DFT results

At the mBEEF level, the (10-10) surface of Sc2Au3In [P-3m1] (4.1 Å film) shows a DOS near E_F (about ±0.2 eV) of 0.790 states/eV per atom. According to PBEsol+D3(BJ), Ca6Sn2O [Fm-3m] has a calculated energy gap of 0.15 eV. According to PET-OMat-S (machine-learned potential), a Sc-on-Mg substitution (ScMg) in Pt3MgO6 [No. 65] (1 in 4) has a substitution energy of -2.32 eV. According to r2SCAN+D3(BJ), a (001) slab of La4SrSe5 [No. 139] (15.1 Å film) (remark: doubtful: it includes the strain energy of another functional's geometry) has a surface formation energy of 0.72 J/m2.